Calculated properties

When zircon-type ScPO4 is calculated with PET-OMAD-S (machine-learned potential), the softest optical mode frequency at q = 0 (negative if unstable) is 118.8 1/cm.

When HfWO4 in Cmmm, No. 65 is calculated with LAK, the mean density of states in a window of roughly ±0.2 eV centred on EF is 0.740 states/eV per atom.

We ran GGA-PBE on Lu3Mn9Ni2 in Immm, No. 71 and found that its magnetic moment per atom is 0.09 μB/atom.

We ran r2SCAN meta-GGA on a sheet of HfPtSSe3 (+3% biaxial strain in its plane) (remark: doubtful) and found that its E_vac − E_VBM is 5.96 eV.

When hexagonal LaCl3 (under biaxial strain of -2.4% in the (0001) plane) is calculated with GGA-PBE, the E(ε) − E(0) is 4.095 meV per atom and the average in-plane stress (σxx + σyy)/2 (tensile > 0) is -1.034 GPa.

We ran HSE06 hybrid DFT on an ultrathin sheet of RuFeBr6 (ε_biax = +0.8% in plane) (remark: doubtful) and found that its magnetic moment per atom is 0.50 μB/atom.

When Zn3Ru2 in P4132 is calculated with SevenNet-l3i5 (machine-learned potential) (remark: without LO-TO splitting), the highest phonon wavenumber at q = 0 (without LO–TO splitting) is 189 1/cm.

When Pb3H5Br in Cmc21, No. 36 (pressurized to 4.5 GPa) is calculated with DFT-LDA, the atomic volume is 14.5 Å3/atom.